* amorphous HfO2 with 6.7 OH per nm², reaction [C2H5O]* + Ru(EtCp)2 → EtCp* + [C2H5O]Ru(EtCp) (Ru(EtCp)2 = bis(ethylcyclopentadienyl)ruthenium) at a full inhibitor layer of ethanol (bound by EtOH + OH* → C2H5O* + H2O; 5.9 per nm²), 1.19 nm² cell: optB88-vdW//r2SCAN+rVV10 (remark: not checked against measurements; an inhibitor lifts off the surface, over an unknown barrier; from a constrained structure, not a true saddle; one patch of a glass that a learned potential made) transition-state level, with the zero of energy at the separated reactants 3.78 eV, activation barrier relative to the adsorbed state 4.85 eV
* Al2O3(0001) (α phase, clean surface), C atom (bonded to 3 H and C, and to Al of the surface) of intact adsorbed GaEt3, adsorption density 0.73 nm⁻²: HSE06 ΔSCF on r2SCAN+rVV10 geometries (remark: not checked against measurements; at best metastable, as a reacted form is lower) C 1s binding energy shift relative to C bonded to 3 H and C in gas-phase GaEt3 0.46 eV
* one Ru ad-atom on Ru(0001) covered by 1.0 ML of pseudomorphic Co: transition-state theory on r2SCAN+rVV10 with PBEsol's prefactor (remark: not checked against measurements; a lower site may have been missed; the adatom is metastable, as it's lower once it enters or rearranges the surface; it's partly embedded in the top layer; functionals disagree on its spin; the added element's arrangement is assumed; the prefactor is assumed, and may be tenfold off) k_ex per path, adatom ↔ surface atom (T = 25 °C) 55 s⁻¹, k_ex per path, adatom ↔ surface atom (T = 100 °C) 9100 s⁻¹, k_ex per path, adatom ↔ surface atom (T = 250 °C) 3.1e+06 s⁻¹, k_ex per path, adatom ↔ surface atom (T = 400 °C) 7.7e+07 s⁻¹
* amorphous Ta2O5 capacitor with TiN(001) electrodes, O atom (bonded to 3 Ta at 2.02 to 2.17 Å; 5.1 Å into the amorphous Ta2O5 from the electrode's outer plane) in a stack: r²SCAN (remark: one small model of the interface) O Bader charge (ground state) -1.28 e